DFT results

- Si₅GeN₈ (No. 6), neutral N-site vacancy (site 8 of 8), 28-atom cell: PBEsol mean outward relaxation of the nearest neighbours around the defect -0.044 angstrom, largest displacement magnitude among host-lattice atoms 0.050 angstrom
- CdHg₃Zn₂Te₆ (No. 156), neutral Te-site vacancy (site 6 of 6), 36-atom cell: PBEsol mean outward relaxation of the nearest neighbours around the defect -0.484 angstrom
- Ge₃H, atomically thin sheet: PBEsol electron affinity χ 4.0 eV
- Mg₂CdAs₂ (No. 115), Ag-on-Mg substitution, 25% Ag: PW91 average DOS within approximately ±0.4 eV of the Fermi level 0.228 states/eV per atom
- stannite-type CZTS, neutral Cu-on-Sn antisite, 32-atom cell: PBEsol mean outward relaxation of the nearest neighbours around the defect -0.176 angstrom, largest displacement magnitude among host-lattice atoms 0.180 angstrom
- AgPb (No. 221): PET-OMat-S (machine-learned potential) volume 24 A^3/atom
- Mo₂S₃Se (No. 11), atomically thin sheet, 2 layers: LDA cleavage energy Ecl 0.3 J m⁻²
- NbSi₂C₃ (No. 36): MACE-MPA-0 (machine-learned potential) isotropic shear modulus μ (Hill approximation) 85.61 GPa, VRH Young's modulus 218.4 GPa, max. Γ phonon freq. (computed cell) 576.9 cm-1